First-principles data

formula  space group  system  functional  remark  result
monoclinic HfO2  P21/c  interstitial C, net spin 0 μB at charge 0 and 1 μB at charge -1, in a metastable form at charge -1  r²SCAN  a lower electronic state was found; one charge is never the lowest (negative U); from an extrapolated curve; such values missed their lab check  Franck–Condon shift dFC in charge state -1, from the geometry of charge state 0 1.62 eV; Huang–Rhys factor S for relaxation in charge state -1 from the geometry of charge state 0 54
beta-silicon nitride  -  Os_Si defect, μ_tot(q = +2) = 2 μB, μ_tot(q = +1) = 1 μB  HSE  the spin is unsure; such values missed their lab check  Franck–Condon shift dFC in charge state +2, from the geometry of charge state +1 0.53 eV; Huang–Rhys factor S for relaxation in charge state +2 from the geometry of charge state +1 6.9; effective harmonic phonon energy of the q = +2 potential energy curve in the +2/+1 configuration coordinate diagram 62 meV; Franck–Condon shift dFC in charge state +1, from the geometry of charge state +2 0.55 eV; Huang–Rhys factor S for relaxation in charge state +1 from the geometry of charge state +2 7.0; effective harmonic phonon energy of the q = +1 potential energy curve in the +2/+1 configuration coordinate diagram 64 meV
beta-gallium oxide  -  C_O defect, O sublattice position coordinated by 3 Ga atoms, mean separation 1.87 Å, total spin magnetization 0 μB (charge state 0), 1 μB (charge state -1)  HISS  such values missed their lab check  Franck–Condon shift dFC in charge state 0, from the geometry of charge state -1 1.73 eV
α-quartz silica  -  Vac_Si defect, total spin moment of 0 μB in the 0 charge state and 1 μB in the -1 charge state, with a metastable structure in the -1 charge state  DD-r²SCAN  a lower electronic state was found; one charge is never the lowest (negative U); from an extrapolated curve; such values missed their lab check  Franck–Condon shift dFC in charge state -1, from the geometry of charge state 0 5.09 eV
monoclinic ZrO2  P21/c  Si on Zr's site, net spin 0 μB at charge 0 and 1 μB at charge -1, in a metastable form at charge 0  r²SCAN  from an extrapolated curve; such values missed their lab check  Franck–Condon shift dFC in charge state -1, from the geometry of charge state 0 1.37 eV; Huang–Rhys factor S for relaxation in charge state -1 from the geometry of charge state 0 48
InGaZnO4  P2/m  S on O's site, with its cations ordered, on the O site with 1 Ga + 3 In neighbours at a mean 2.15 Å, net spin 0 μB at charge +6 and 1 μB at charge +5, in a metastable form at charge +6  HISS  it has rearranged away from the named sites; the same atoms are lower as another defect; one charge is never the lowest (negative U); an unsure charge correction; from an extrapolated curve; such values missed their lab check  Franck–Condon shift dFC in charge state +5, from the geometry of charge state +6 1.93 eV; Huang–Rhys factor S for relaxation in charge state +5 from the geometry of charge state +6 69
zinc-blende Si0.5Ge0.5  -  Vac_Si–Vac_Si center, atomically ordered alloy, net magnetization 1 μB/cell (q = +1), 0 μB/cell (q = 0)  HISS  the same atoms are lower as another defect; it has rearranged away from the named sites; the spin is unsure; may be a broken-symmetry spin state; such values missed their lab check  Franck–Condon shift dFC in charge state +1, from the geometry of charge state 0 0.13 eV; Huang–Rhys factor S for relaxation in charge state +1 from the geometry of charge state 0 10; effective harmonic phonon energy of the q = +1 potential energy curve in the +1/0 configuration coordinate diagram 13 meV; Franck–Condon shift dFC in charge state 0, from the geometry of charge state +1 0.17 eV; Huang–Rhys factor S for relaxation in charge state 0 from the geometry of charge state +1 12; effective harmonic phonon energy of the q = 0 potential energy curve in the +1/0 configuration coordinate diagram 14 meV
4H-silicon carbide  P63mc  Rh_Si defect, at the h site of Si, total magnetic moment 1 μ_B for q = 0 and 2 μ_B for q = -1  r²SCAN  such values missed their lab check  Franck–Condon shift dFC in charge state 0, from the geometry of charge state -1 0.28 eV; Huang–Rhys factor S for relaxation in charge state 0 from the geometry of charge state -1 4.1; effective harmonic phonon energy of the q = 0 potential energy curve in the 0/-1 configuration coordinate diagram 58 meV; Franck–Condon shift dFC in charge state -1, from the geometry of charge state 0 0.29 eV; Huang–Rhys factor S for relaxation in charge state -1 from the geometry of charge state 0 4.0; effective harmonic phonon energy of the q = -1 potential energy curve in the 0/-1 configuration coordinate diagram 60 meV
wurtzite gallium nitride  -  Pt_i defect, μ_tot(q = +1) = 1 μB, μ_tot(q = 0) = 0 μB  DD-r²SCAN  such values missed their lab check  Franck–Condon shift dFC in charge state +1, from the geometry of charge state 0 0.59 eV; Huang–Rhys factor S for relaxation in charge state +1 from the geometry of charge state 0 26; effective harmonic phonon energy of the q = +1 potential energy curve in the +1/0 configuration coordinate diagram 18 meV; Franck–Condon shift dFC in charge state 0, from the geometry of charge state +1 0.82 eV; Huang–Rhys factor S for relaxation in charge state 0 from the geometry of charge state +1 27; effective harmonic phonon energy of the q = 0 potential energy curve in the +1/0 configuration coordinate diagram 26 meV
diamond cubic silicon  -  Pd_Si defect, μ_tot(q = +1) = 1 μB, μ_tot(q = 0) = 0 μB  r²SCAN  the spin is unsure; such values missed their lab check  Franck–Condon shift dFC in charge state +1, from the geometry of charge state 0 0.11 eV; Huang–Rhys factor S for relaxation in charge state +1 from the geometry of charge state 0 8.9; effective harmonic phonon energy of the q = +1 potential energy curve in the +1/0 configuration coordinate diagram 12 meV; Franck–Condon shift dFC in charge state 0, from the geometry of charge state +1 0.17 eV; Huang–Rhys factor S for relaxation in charge state 0 from the geometry of charge state +1 11; effective harmonic phonon energy of the q = 0 potential energy curve in the +1/0 configuration coordinate diagram 15 meV
bixbyite In2O3  Ia-3  Be on In's site, on the In site with 6 O neighbours at a mean 2.19 Å, net spin 2 μB at charge +1 and 1 μB at charge 0  DD-r²SCAN  the same atoms are lower as another defect; such values missed their lab check  Franck–Condon shift dFC in charge state +1, from the geometry of charge state 0 1.10 eV; Huang–Rhys factor S for relaxation in charge state +1 from the geometry of charge state 0 35; effective harmonic phonon energy of the q = +1 potential energy curve in the +1/0 configuration coordinate diagram 28 meV; Franck–Condon shift dFC in charge state 0, from the geometry of charge state +1 1.22 eV; Huang–Rhys factor S for relaxation in charge state 0 from the geometry of charge state +1 35; effective harmonic phonon energy of the q = 0 potential energy curve in the +1/0 configuration coordinate diagram 31 meV
corundum (alumina)  -  Ru_i defect, total spin moment of 1 μB in the +3 charge state and 0 μB in the +2 charge state, with a metastable structure in the +2 charge state  r²SCAN  such values missed their lab check  Franck–Condon shift dFC in charge state +3, from the geometry of charge state +2 1.03 eV; Huang–Rhys factor S for relaxation in charge state +3 from the geometry of charge state +2 12; effective harmonic phonon energy of the q = +3 potential energy curve in the +3/+2 configuration coordinate diagram 74 meV; Franck–Condon shift dFC in charge state +2, from the geometry of charge state +3 1.06 eV; Huang–Rhys factor S for relaxation in charge state +2 from the geometry of charge state +3 12; effective harmonic phonon energy of the q = +2 potential energy curve in the +3/+2 configuration coordinate diagram 76 meV